We ran HSE06 ΔSCF on r2SCAN+rVV10 geometries on an O atom (bonded to H and C, and to 2 Hf of the surface; donating an H bond to O) of intact adsorbed EtOH on clean (001)-oriented monoclinic HfO2 surface (θ = 0.95 nm⁻²) (remark: its lab check passed, but had no case like this; the surface is metastable, as it has a lower form; at best metastable, as a reacted form is lower) and found that its binding energy E_b of the oxygen 1s level with respect to the vacuum level of the surface without adsorbates (calibrated to one measured line) is 539.38 eV and its O 1s BE shift from the substrate signal is 3.34 eV.
When the reaction RuCp2* + O* → Ru(Cp)* + cyclo[CH(O)CHCHCHCH]* on Ru(0001) is calculated with RPBE//rev-vdW-DF2 (remark: this method puts whole depositions too far uphill), the ΔE of reaction with adsorbates at infinite separation is -0.46 eV.
We ran r2SCAN+rVV10 on the reaction Si-O + H2 → Si-H + H-O of one molecule with one Si-O bond in amorphous SiO2 (at one 1.62 Å bond picked for a low transition state, with the attacked Si bonded to 4 O, and the leaving O to 2 Si at an angle of 132° to the bond) (remark: this method missed its lab check on reaction energies; a learned potential made the glass) and found that its ΔE_rxn (vs. free molecule + empty glass, negative = favourable) is 0.47 eV.
We ran ωB97M-V//ωB97X-D3(BJ) on gaseous NO3 (name: the neutral radical of the nitrato ligand) (remark: not checked against measurements) and found that its adiabatic ionization energy (cation is a weakly bound complex of fragments) is 11.49 eV, its vertical EA is 3.73 eV and its anion VDE is 4.23 eV.
We ran RPBE on r2SCAN+rVV10 geometries on single W atom on freestanding 1T-PtS2 monolayer with two S vacancies at nearest sites on opposite faces (remark: not checked against measurements; the empty opening is metastable; a trap on the path costs more to leave) and found that its penetration barrier through the sheet from the landing site is 0.14 eV.
We ran r2SCAN meta-GGA on a C–Sn defect pair (C(i)–Sn(Si)) in diamond cubic silicon (charge 0, Cs symmetry, local vibrational mode: the highest of 3) and found that its harmonic isotopic shift Δν relative to ¹²C on ¹³C labeling of the defect's C atom is -33.9 1/cm.
When the gas-phase reaction Rh(EtCp)(CO)2 + H2 → RhH(CO)2 + EtCpH is calculated with ωB97M(2)//PBE0-D3(BJ) (remark: not checked against measurements; the saddle lies below the separated products; oxidative addition wasn't searched), the ΔH^‡ at 298 K for one step, referenced to isolated reactants is 168.4 kJ/mol.
When interstitial H in rutile GeO2 (P42/mnm) (charge +1, Cs symmetry, local vibrational mode: the 2nd highest of 4, a bend or wag of H across its bond to O) is calculated with RPBE at r2SCAN's lattice, the harmonic vibrational wavenumber is 1257 1/cm.